| Crystal | Symmetry | System | Functional | Remark | Result |
|---|---|---|---|---|---|
| Li₄AgCuBi₂ | R3m | neutral Li-on-Ag antisite, calculated in a cell of 32 atoms | r2SCAN | - | DOS within ~0.4 eV of EF 0.044 states/eV per atom |
| TaNbCN | R3m | (11-20) slab, film 4.7 angstroms in thickness | PBEsol | - | mean NN distance 2.130 Å; height difference between the highest and lowest nuclei in the film 3.176 Å; closest atom–atom distance 2.066 Å |
| ordered In₀.₅Ga₀.₅Se | P6₃mc | ultrathin sheet, number of layers: 2 | HSE06@PBE | doubtful | valence band maximum below the vacuum level 6.11 eV |
| Ni₃Fe | - | (111)-oriented slab, ~8 Å thick, outermost Ni replaced by Co | AM05 | - | net magnetization 1.54 μB/atom |
| CuSn₃O₄ | Pmm2 | neutral Cu vacancy, calculated in a cell of 32 atoms | PBE | - | DOS within ~0.4 eV of EF 0.258 states/eV per atom |
| Si₄GeC | Pm | - | PET-MAD-S 1.6 (machine-learned potential) | doubtful: the cell and its end members may not have kept one structure | Si₂C–Si₂Ge mixing energy (Pm endmembers as reference) 20.63 meV per atom |
| SnCuO₂ | P4mm | - | LDA | doubtful: it relaxed to a cell whose proportions differ from the given one's by over 8% | DOS within ~0.2 eV of EF 0.470 states/eV per atom; average Fermi velocity 3.329 10⁵ m/s |
| Ni₄Mn₃Al | Im-3m | - | PBEsol | - | net magnetization 1.60 μB/atom |